Zn$_4$S$_3$Te (R3m), uniaxial strain ε = -4.5% along [0001]
functional: HSE06 hybrid DFT
a: 4.010 Å
unit-cell edge length c: 37.17 Å
crystal density: 4.670 g/cc
⟨d$_{NN}$⟩: 2.347 Å
smallest first-neighbour distance of sulfur: 2.293 Å
maximum distance from S to its first-shell neighbors: 2.396 Å

AgPdMg$_4$ (P4/mmm)
functional: r2SCAN meta-GGA
remark: doubtful: the k-mesh, or the interpolation on it, may be too coarse
a: 3.251 Å
unit-cell edge length c: 10.57 Å

SnCaF$_6$ (P312), pressurized to 8 GPa
functional: r2SCAN meta-GGA
a: 4.843 Å
unit-cell edge length c: 5.096 Å
crystal density: 4.376 g/cc
⟨d$_{NN}$⟩: 1.984 Å
smallest first-neighbour distance of fluorine: 1.954 Å
maximum distance from F to its first-shell neighbors: 1.954 Å

Ga5Al3Sb8 (Amm2)
functional: HSE06 hybrid DFT
a: 4.350 Å
lattice parameter b: 17.40 Å
unit-cell edge length c: 12.30 Å
crystal density: 5.007 g/cc
⟨d$_{NN}$⟩: 2.661 Å
mean separation ⟨d⟩ between antimony and its 4 closest neighbors: 2.664 Å